Calculated properties

According to PBEsol, the (110) surface of TiTaMoCo (F-43m) (6.5 Å film) has a work function of 4.6 eV.

At the r2SCAN level, trigonal GaHf2Ni4Zn (10-10) (P-3m1) (10.5 Å film) shows a work function of 3.8 eV.

According to PBEsol, the (110) surface of ZrTi3Nb3 (P21/m) (7.7 Å film) has a work function of 3.7 eV.

At the r2SCAN level, orthorhombic GdPd2Si (001) (Pnma) (8.3 Å film) shows a work function of 3.6 eV.

According to r2SCAN+D3(BJ)-ATM, tetragonal AlPd2SrZn (100) (I-4m2) (8.3 Å film) has a work function of 3.7 eV.

According to WC, a (110)-cut slab of IrW (about 8 Å thick ({100} on the underlying cubic axes), with Pt for the outermost Ir) has a work function of 4.8 eV.

At the r2SCAN level, tetragonal Ag2CaMg4 (001) (P42/mnm) (11.3 Å film) shows a work function of 3.7 eV.

According to PBEsol, orthorhombic Au4GeZn (100) (Fddd) (9.4 Å film) has a work function of 4.7 eV.

At the LDA level, tetragonal Co4MgSn6 (001) (I-42m) (14.0 Å film) shows a work function of 4.7 eV.

At the HSE06 level, tetragonal Hf4Rh5Sc (101) (P4/mmm) (12.6 Å film) shows a work function of 3.5 eV.

At the r2SCAN+SOC level, monoclinic Ag4Ba3Sn2 (001) (C2/m) (9.3 Å film) shows a work function of 3.5 eV.

At the SOGGA level, monoclinic FeMn2 (110) (C2/m) (11.7 Å film) (remark: doubtful) shows a work function of 4.1 eV.

According to v2-sregTM, trigonal Al2Ga3Y (11-20) (P-3m1) (11.3 Å film) has a work function of 4.1 eV.

According to PBEsol+SOC, the (110) facet of zircon-type praseodymium chromate(V) (5.1 Å film) has a work function of 4.7 eV.

According to HSE12s, hexagonal Pd5Pt (11-20) (P-6m2) (8.2 Å film) has a work function of 4.9 eV.

At the r2SCAN level, tetragonal BaCoFeP2 (100) (I-4m2) (5.6 Å film) (remark: doubtful) shows a work function of 3.5 eV.

At the BEEF-vdW level, monoclinic CuNi3SbSn2 (010) (Cm) (8.0 Å film) shows a work function of 4.7 eV.

According to HSE06, tetragonal Al3FeMn2 (101) (P4/mmm) (5.4 Å film) (remark: doubtful) has a work function of 3.8 eV.

According to TM, orthorhombic NiSn2 (010) (Pnma) (6.0 Å film) has a work function of 4.2 eV.

According to LDA, monoclinic Au2Pd6Pt (100) (C2/m) (16.7 Å film) has a work function of 5.2 eV.

At the r2SCAN+rVV10+SOC level, the (001) surface of Ru5AuGa6 (Immm) (19.1 Å film) shows a work function of 4.9 eV.

At the LDA level, tetragonal CoCuNiTi (110) (P4mm) (4.2 Å film) shows a work function of 4.7 eV.

At the HSE06 level, tetragonal Au8Sb (100) (I4/mmm) (8.9 Å film) (remark: doubtful) shows a work function of 4.9 eV.

At the PBEsol level, tetragonal Pd4Pt4Zn (110) (I4/mmm) (5.8 Å film) shows a work function of 5.3 eV.

At the HSE03+SOC level, tetragonal AlMgPt2 (100) (I4/mmm) (10.2 Å film) shows a work function of 4.5 eV.

At the PBEsol level, the (110) surface of Sc4Rh3Cu (P4/mmm) (9.0 Å film) shows a work function of 3.9 eV.

According to HSE06, substitutional As on the Ge site in a sheet of GeSbTe3 (25% As) (remark: doubtful) has a work function of 5.0 eV.

According to PBEsol, the (100) surface of KCuFCl2 (I4/mcm) (3.5 Å film) has a work function of 6.1 eV.

According to r2SCAN, tetragonal MgPSn (100) (P4/nmm) (17.5 Å film) has a work function of 3.9 eV.

According to HSE06, trigonal MgSi2SrZn2 (11-20) (P-3m1) (6.3 Å film) has a work function of 4.0 eV.

At the WC level, a (001)-cut slab of F3InLi (about 13 Å thick (on the ordered crystal's own axes)) shows a work function of 5.3 eV.

According to LDA, tetragonal BaCoGe2Rh (100) (I-4m2) (8.1 Å film) has a work function of 3.7 eV.